Computed values

When the ionizing collision of an electron with a free GaH(NH2) molecule producing Ga(NH2) + H⁺ + 2e is calculated with ωB97M-V//ωB97X-D3(BJ) (remark: not checked against measurements), the thermochemical threshold energy at 0 K is 14.70 eV.